Computed values

formula, system, theory, remark, lowest principal value of the elastic dipole (positive if it expands the crystal) (charge 0) [eV], middle principal value of the elastic dipole (positive if it expands the crystal) (charge 0) [eV], highest principal value of the elastic dipole (positive if it expands the crystal) (charge 0) [eV]
monoclinic hafnium oxide, "fluorine–yttrium defect pair (F_O–Y_Hf), energetically preferred configuration in each charge state", HSEsol, not checked against measurements, 5.3, 8.5, 12.3